Computed values

Calculations on the potassium gold selenide KAuSe$_2$ (P4/mbm, #127) (-3% (100) biaxial strain) with LDA yield an E$_{strained}$ − E$_{unstrained}$ of 10.71 meV atom⁻¹ and a direction-averaged in-plane stress σ$_{ip}$ (positive for tension) of -2.267 GPa.